Computed values

orthorhombic Ba2 O5 W1 (Pnma), +1.2% [100] uniaxial strain by GGA-PBEsol → total energy per atom referenced to zero strain 0.674 meV atom⁻¹, axial stress under uniaxial loading (tensile positive) 1.160 GPa
w-BN (P63mc), +1.12% shear strain between [1-100] and [11-20] by MACE-MPA-0+D3(BJ) (machine-learned potential) → total energy per atom referenced to zero strain 0.786 meV atom⁻¹, shearing stress (τ) 3.914 GPa
Al2GeS (I-42d), -0.5% biaxial strain in the (110) plane by SG4 → total energy per atom referenced to zero strain 0.505 meV atom⁻¹, average in-plane stress (σ_xx + σ_yy)/2 (tensile > 0) -0.689 GPa
tetragonal Sb2 Sn1 Zn1 (I-42d), biaxial ε_∥ = +0.75%, (110) plane by SevenNet-0+D3(BJ) (machine-learned potential) → total energy per atom referenced to zero strain 0.461 meV atom⁻¹, average in-plane stress (σ_xx + σ_yy)/2 (tensile > 0) 0.309 GPa